We ran PBE0 on NaMn7O7F [No. 156] (remark: not the ground state) and found that its magnetization M is 2.19 μ_B/atom.
We ran DFT (LDA) on PbFe2OS2 [No. 59] (lattice parameters set to BaFe2OS2 values) and found that its magnetization M is 1.13 μ_B/atom.
When alpha-FeF3 is calculated with DFT (LDA), the magnetization M is 0.00 μ_B/atom.
When MnCo2Ge [Fm-3m] is calculated with DFT (PBE), the magnetization M is 1.25 μ_B/atom. When MnCo2Ge (Fm-3m) is measured, the saturation moment per atom is 1.28 μB (L21, spontaneous magnetisation at 4.2 or 5 K).
We ran DFT (r2SCAN) on MgCo3Sn4O12 [No. 204] and found that its magnetization M is 0.15 μ_B/atom.
We ran WC on Fe4Ni [No. 69] (under biaxial strain of +2% in the (001) plane) and found that its magnetization M is 2.05 μ_B/atom. When unstrained Fe0.8Ni0.2 (alloy) is measured, the saturation moment per atom is 2.22 μB.
We ran hybrid DFT (HSE06) on LiCrMn3O8 [P-1] and found that its magnetization M is 0.00 μ_B/atom.
We ran DFT (PBE) on Cs4CrPtF12 [No. 166] and found that its magnetization M is 0.11 μ_B/atom.
When La2CoHfO6 [No. 225] (lattice parameters set to La2CoTiO6 values) is calculated with DFT (r2SCAN), the magnetization M is 0.10 μ_B/atom.
When PdCrO2 [No. 12] is calculated with DFT (r2SCAN), the magnetization M is 0.00 μ_B/atom.
When NiWO4 [No. 13] (under biaxial strain of -0.75% in the (001) plane) is calculated with PW91, the magnetization M is 0.33 μ_B/atom.
When LiNiRuO4 [No. 4] is calculated with PBE+U, the magnetization M is 0.00 μ_B/atom.